Computed values

Calculations on the Cd4OS3 (110) surface in Pmn21 with r²SCAN yield an ionisation energy of 6.5 eV.
With r²SCAN, we obtain for Nb3SnC2 in P63/mmc a formation energy from the elements of -0.5 eV/atom.
With r2SCAN+rVV10, we obtain for LaNi4Bi12 in Im-3 a B0 of 72 GPa.
With HSE06, we obtain for Li2SiOS2 in Cmc21 a magnetization M of 0.0 Bohr magnetons per atom.
With r2SCAN+rVV10, we obtain for CuGeAsS in Pmn21 a mean atomic volume of 20 Å3/atom.
With r²SCAN, we obtain for LaMgAl4 in F-43m a formation energy from the elements of -0.2 eV/atom.
With r²SCAN, we obtain for Be15MnS16 in I-43m a mean atomic volume of 15 Å3/atom.
With r²SCAN, we obtain for the Nb2O3 (100) surface in C2/c an E_vac − EF of 4.1 eV.
Calculations on Lu2ZrO5 in C2/c with r²SCAN yield a computed Eg of 4.6 eV.
With HSE06, we obtain for Y2VO5 in C2/c (remark: the magnetic order is undecided) a maximum local moment m_max of 0.71 Bohr magnetons, a saturation magnetisation μ_0M_s of 0.10 T and an E(lowest non-FM order) − E(FM) of 0.0 meV per magnetic atom.
Calculations on the Ta2V3Mn (21-31) surface in R-3m (no spin) with GGA-PBEsol yield an E_surf of 3.5 J m⁻².
With r2SCAN+rVV10, we obtain for Pr6SiP4 in Cmcm a crystal elongation from the Wulff construction of 1.02, a flatness of the Wulff construction of 1.024, a Wulff area ratio A_{hkl}/A_total for the dominant form of 37 %, an average surface energy γ_avg of the Wulff particle of 1.02 J m⁻², a formation energy of a 5 nm nanoparticle of -1.215 eV/atom and an ECS sphericity of 0.88.